First-principles data

We ran rev-vdW-DF2 on N2O adsorbed on Ru(0001) precovered with 9.8 O per nm² (1.02 nm² cell) and found that its nearest-neighbour N_ads–Ru_surf distance is 2.06 angstrom, its internal N-N bond length of the adsorbate is 1.14 angstrom and its intra-adsorbate N–O bond length is 1.18 angstrom.